{"compound": "BBe2F2O3Rb", "space_group": "R32, no. 155", "system": "-2.4% (0001) biaxial strain", "method": "PBEsol", "εzz (z normal to the (0001) plane) [%]": 2.995}
{"compound": "HfTaC2", "space_group": "R-3m", "system": "-0.5% biaxial strain in the (0001) plane", "method": "PBE", "εzz (z normal to the (0001) plane) [%]": 0.292}
{"compound": "AlInN5Sc3", "space_group": "R3m, no. 160", "system": "+3% (0001) biaxial strain", "method": "PBEsol", "εzz (z normal to the (0001) plane) [%]": -1.359}
{"compound": "YSc5N6", "space_group": "P-3m1", "system": "+2.4% biaxial strain in the (0001) plane", "method": "PBEsol", "εzz (z normal to the (0001) plane) [%]": -1.116}
{"compound": "MnO3Ru", "space_group": "R3c, no. 161", "system": "+2% (0001) biaxial strain", "method": "PBE", "εzz (z normal to the (0001) plane) [%]": -2.529}
{"compound": "ZnSnO3", "space_group": "R32", "system": "-1% biaxial strain in the (0001) plane", "method": "PBEsol", "εzz (z normal to the (0001) plane) [%]": 0.916}
{"compound": "C2MoSi", "space_group": "P3m1, no. 156", "system": "-0.75% (0001) biaxial strain", "method": "r2SCAN", "εzz (z normal to the (0001) plane) [%]": 0.469}
{"compound": "51R-CSi", "system": "-0.8% (0001) biaxial strain", "method": "PBE", "εzz (z normal to the (0001) plane) [%]": 0.155}
{"compound": "wurtzite CSn", "system": "-0.75% (0001) biaxial strain", "method": "PBE", "εzz (z normal to the (0001) plane) [%]": 0.253}
{"compound": "GeSe6Sn2", "space_group": "P-31m, no. 162", "system": "+2.4% (0001) biaxial strain", "method": "r2SCAN+D3(BJ)", "εzz (z normal to the (0001) plane) [%]": -2.040}
{"compound": "InGaN2", "space_group": "P3m1", "system": "+1.2% biaxial strain in the (0001) plane", "method": "PBEsol", "εzz (z normal to the (0001) plane) [%]": -0.730}
{"compound": "GaInO5Zn2", "space_group": "P6_3/mmc, no. 194", "system": "+1.5% (0001) biaxial strain", "method": "PBE", "εzz (z normal to the (0001) plane) [%]": -1.352}
{"compound": "Ni4GeSi3", "space_group": "R3", "system": "-1.2% biaxial strain in the (0001) plane", "method": "PBE", "εzz (z normal to the (0001) plane) [%]": 1.360}
{"compound": "NaAuC2N2", "space_group": "R-3", "system": "+0.5% biaxial strain in the (0001) plane", "method": "r2SCAN", "εzz (z normal to the (0001) plane) [%]": -0.260}
{"compound": "Mg2SSe3Zn2", "space_group": "P3m1, no. 156", "system": "+1% (0001) biaxial strain", "method": "PBEsol", "εzz (z normal to the (0001) plane) [%]": -0.777}
{"compound": "ReSSe", "space_group": "P-3m1", "system": "+2% biaxial strain in the (0001) plane", "method": "PBE+D3(BJ)", "εzz (z normal to the (0001) plane) [%]": -1.841}
{"compound": "GeNiPd", "space_group": "P3m1, no. 156", "system": "-0.8% (0001) biaxial strain", "method": "PBE", "εzz (z normal to the (0001) plane) [%]": 2.012}
{"compound": "O2-type CoLiO2", "system": "-1.5% (0001) biaxial strain", "method": "PBEsol", "εzz (z normal to the (0001) plane) [%]": 0.826}
{"compound": "InTe3V", "space_group": "P3m1, no. 156", "system": "+2% (0001) biaxial strain", "method": "PBE+D3(BJ)", "εzz (z normal to the (0001) plane) [%]": -1.341}
{"compound": "Rh3Si2", "space_group": "P-3m1, no. 164", "system": "+1% (0001) biaxial strain", "method": "r2SCAN", "εzz (z normal to the (0001) plane) [%]": -1.138}
{"compound": "AlGa5P6", "space_group": "P3m1, no. 156", "system": "-0.5% (0001) biaxial strain", "method": "PBE", "εzz (z normal to the (0001) plane) [%]": 0.183}
{"compound": "CdTe2Zn", "space_group": "P3m1, no. 156", "system": "-0.75% (0001) biaxial strain", "method": "PBE", "εzz (z normal to the (0001) plane) [%]": 0.458}
{"compound": "As2PbSn", "space_group": "R3m, no. 160", "system": "-0.8% (0001) biaxial strain", "method": "PBE+D3(BJ)", "εzz (z normal to the (0001) plane) [%]": 0.433}
{"compound": "Sc2H3P3O9", "space_group": "P63/m", "system": "+2.4% biaxial strain in the (0001) plane", "method": "PBE", "εzz (z normal to the (0001) plane) [%]": -0.468}